crystal; case; functional; remark; log10(rate/s⁻¹) per free site from the gas at 1 Torr, 100 °C; log10(rate/s⁻¹) per free site from the gas at 1 Torr, 200 °C; log10(rate/s⁻¹) per free site from the gas at 1 Torr, 300 °C; log10(rate/s⁻¹) per free site from the gas at 1 Torr, 400 °C
alpha-cristobalite SiO2 (101) surface, single silanol coverage 4.9 /nm²; "reaction O-SiH2(NEt2)* + O3 → O-SiH2(NEtCHMe-OOOH)* (oxidant's insertion; following O-H* + SiH2(NEt2)2 → O-SiH2(NEt2)* + HNEt2; the grafted Si is bonded to one O of the surface), slab model with a 1.63 nm² lateral cell"; transition-state theory on RPBE//r²SCAN+rVV10; "not checked against measurements; one determinant describes ozone poorly; other bonds change too"; 0.1; 0.3; 0.5; 0.6